amorphous InGaZnO4 (cooled at 270 K/ps), O atom (of a hydroxyl; neighbours Ga at 2.01 Å (which has 4 O), Zn at 2.09 Å (5 O), In at 2.23 Å (5 O); H at 0.975 Å; 0.98 Å from the defect) at an O vacancy holding two H (charge +2; as one H on metal and a hydroxyl; the missing O was bonded to 2 In, 1 Ga and 1 Zn; nearest metals Ga at 1.7 Å, Zn at 2.2 Å, In at 2.3 Å, In at 2.3 Å and In at 3.7 Å) / LAK ΔSCF on r²SCAN geometries (remark: a learned potential made the glass; without the cell's charged background, about 0.2 eV higher per unit of positive charge) / O 1s core-level shift (CLS) from the mean O binding energy in the pristine film: 1.82 eV